Hf$_{6}$PtAl$_{2}$ (P$\bar{6}$2m); rMS-RPBEl; average DOS within approximately ±0.2 eV of the Fermi level 0.832 states/eV per atom
Ca$_{2}$AuGa (Fm$\bar{3}$m); SCAN; average DOS within approximately ±0.2 eV of the Fermi level 0.479 states/eV per atom; average v$_{F}$ 8.964 10⁵ m/s
Ba$_{2}$ScZrO$_{6}$ (C2/m), cell parameters taken from Ba$_{2}$YZrO$_{6}$; r2SCAN meta-GGA; average DOS within approximately ±0.2 eV of the Fermi level 0.688 states/eV per atom
AlB$_{4}$P$_{4}$Sb (Imm2); DFT (PBEsol); average DOS within approximately ±0.2 eV of the Fermi level 0.059 states/eV per atom; G$_{Hill}$ 94.83 GPa; Hill-averaged Young's modulus 228.9 GPa; Hill-averaged Poisson ratio 0.207; hardness (Vickers, empirical estimate) 14.32 GPa; polycrystalline longitudinal sound velocity 8.375 km/s
Nb$_{2}$Pd (Fmmm), -0.5% equibiaxial strain in (100); r2SCAN meta-GGA; average DOS within approximately ±0.2 eV of the Fermi level 0.672 states/eV per atom; average v$_{F}$ 5.269 10⁵ m/s; E$_{strained}$ − E$_{unstrained}$ 0.424 meV per atom; average in-plane stress (tensile positive) -0.821 GPa
Sc$_{2}$Ni$_{2}$Si (Immm); HSE06 hybrid DFT; average DOS within approximately ±0.2 eV of the Fermi level 0.499 states/eV per atom
Au, uniaxial [110] strain of +3%, laterally clamped; revTPSS; average DOS within approximately ±0.2 eV of the Fermi level 0.290 states/eV per atom; average v$_{F}$ 13.36 10⁵ m/s; direction-averaged Drude plasma frequency 8.740 eV; ⟨ρλ⟩ (orientational average) 8.729 10⁻¹⁶ Ω m² [measured: unstrained Au (Fm-3m): plasma energy = 8.83 eV (optical constants)]
SrCuSb (P$\bar{6}$m2); TM; average DOS within approximately ±0.2 eV of the Fermi level 0.291 states/eV per atom; average v$_{F}$ 3.815 10⁵ m/s
La$_{2}$AlSi (Pmc2$_{1}$); DFT (PBEsol); average DOS within approximately ±0.2 eV of the Fermi level 0.988 states/eV per atom; G$_{Hill}$ 30.61 GPa; Hill-averaged Young's modulus 78.54 GPa; Hill-averaged Poisson ratio 0.283; polycrystalline longitudinal sound velocity 4.392 km/s; isotropic aggregate V$_{S}$ 2.416 km/s
La2TeS (R3m), on the lattice of Y2TeS; WC; average DOS within approximately ±0.2 eV of the Fermi level 0.193 states/eV per atom; average v$_{F}$ 3.617 10⁵ m/s
Ir3Si2Al (P4/mmm); r²SCAN+SOC; average DOS within approximately ±0.2 eV of the Fermi level 0.237 states/eV per atom
GeB (Iba2); DFT (PBEsol); average DOS within approximately ±0.2 eV of the Fermi level 0.143 states/eV per atom
CuNi$_{4}$AlP (P4/mmm), cell parameters taken from PdNi$_{4}$AlP; r2SCAN meta-GGA; average DOS within approximately ±0.2 eV of the Fermi level 0.425 states/eV per atom
Ba$_{2}$Mg$_{3}$Al (R$\bar{3}$m); DFT-LDA; average DOS within approximately ±0.2 eV of the Fermi level 0.820 states/eV per atom
ZrRh$_{2}$Cu (P4/mmm); r2SCAN meta-GGA; average DOS within approximately ±0.2 eV of the Fermi level 0.821 states/eV per atom; average v$_{F}$ 3.107 10⁵ m/s
NbSi (Pnma); HSE06 hybrid DFT; average DOS within approximately ±0.2 eV of the Fermi level 0.436 states/eV per atom